First-principles data

Within r²SCAN, a C interstitial in AlAs (in the lowest form on its migration path) (remark: a rival form or path lies close; not checked against measurements) is found to have a lowest principal value of the elastic dipole tensor for q = -2, E$_F$ = E$_{VBM}$ (positive = expansive) of -6.6 eV, an intermediate principal value of the force dipole tensor (elastic dipole, positive for dilation of the crystal) in the -2 charge state, E$_F$ at the valence band top of -2.4 eV and an elastic dipole tensor, max. principal value (q = -2, E$_F$ at VBM, > 0 for expansion) of 14.9 eV. Within HSE06, interstitial Ga near the interface of amorphous Al2O3 on amorphous InGaZn4O7 (6.7 Å into the amorphous InGaZn4O7 from interface 2, bonded to 5 O at charge +3) (remark: one site in one model; the defect moves or rebonds away from this site) is found to have a total spin magnetisation in charge state +3 of 0.00 μB, a shortest interatomic distance from the Ga atom to a bonded neighbour, O, charge state +3 of 1.856 Å and an IAO atomic charge of Ga for the defect in charge state +3 of 0.97 e. A C atom (bonded to 2 H and 2 C; one of 4 alike) of intact adsorbed HexSH on hydroxylated anatase TiO$_2$(001) at a terminal OH coverage of 4.7 nm⁻² (coverage 0.78 per nm²) was studied in r2SCAN ΔSCF on r2SCAN+rVV10 geometries (remark: its lab check passed, but had no case like this; the real surface's full reconstruction is left out), where its C 1s binding energy (referenced to the vacuum level of the adsorbate-free surface, calibrated to one measured line) equals 289.82 eV. Within PBEsol on HSE06 geometries, Mg on Ga's site next to Zn on Ga's site in beta-Ga2O3 (space group C2/m) (charge 0, spin 1, on the Ga site with 4 O at a mean 1.84 Å and the Ga site with 6 O at a mean 2.00 Å, about C1 symmetry, nucleus: Zn with 4 O at 1.86 to 2.01 Å, part of the defect, 1.98 Å from the atom with the most spin) (remark: the ground state is unsure) is found to have a ⁶⁷Zn quadrupolar coupling constant C$_Q$ of -22.9 MHz and a Voronoi atomic spin population ρ of 0.030 electrons. The reaction Pb (adatom) + Si (top layer) → Pb (top layer) + Si (adatom) (incorporation of an adatom) on clean strained-Si (001) surface (2×1, −3.0% in-plane strain) (2.22 nm² cell) was studied in r2SCAN+rVV10 (remark: not checked against measurements), where its E$_{inc}$ (negative = favorable) equals 0.42 eV. Within LAK on r2SCAN geometries, an In atom (neighbours O at 2.00, 2.04, 2.08 and 2.12 Å; nearest metal Zn at 2.93 Å; 2.39 Å from the defect) at an O vacancy (charge +2; the missing O was bonded to 3 In and 1 Ga; nearest metals In at 2.4 Å, In at 2.4 Å, In at 2.5 Å, Ga at 2.6 Å and Ga at 2.6 Å) in amorphous In-Ga-Zn oxide (In:Ga:Zn = 2:3:1) (remark: such values missed their lab check, which had only other elements; a learned potential made the glass; includes a lasting rearrangement of the glass) is found to have a C_Q(¹¹⁵In) of 193 MHz and an EFG asymmetry parameter η of 0.56. Within HSE06-D3(BJ)//r2SCAN+rVV10, the etch step (*Ge)3GeBr + HF(g) → (*Ge)2GeBrF + *GeH (HF breaking the Ge-Ge back bond) on Ge(111), with one Br on each top Ge atom (1.25 nm² cell) (remark: its k-points omit Γ, so the gap may be too wide; other bonds change too; the product probably lies well above its usual form) is found to have a calculated bandgap of the thin slab with surface states in the adsorbed-product configuration of 1.79 eV. A C atom (bonded to 2 O and C) of intact adsorbed acetic acid on bare Pt(111) (coverage 0.94 per nm²) was studied in r2SCAN on r2SCAN+rVV10 geometries, where its Bader charge on C in the ground state equals 1.59 e, its atoms-in-molecules (AIM) charge on C with the core vacancy present and its charge counted equals 0.38 e and its change in adsorbate Bader electron population from the ground state to the core-hole state (overestimates electron transfer) equals 0.82.